Simulation summary

Calculations on hydrogen trapped by the boron vacancy in niobium diboride (NbB2) (P6/mmm) with PBEsol on rescaled r2SCAN geometries (remark: not checked against measurements; the real crystal is probably full of vacancies, unlike this ideal one) yield a log₁₀ cv for 50% H trapping at 100 °C (cv in vacancies per host atom) of -21.6, a log₁₀ cv for 50% H trapping at 400 °C (cv in vacancies per host atom) of -12.3 and a log₁₀ cv for 50% H trapping at 800 °C (cv in vacancies per host atom) of -8.0.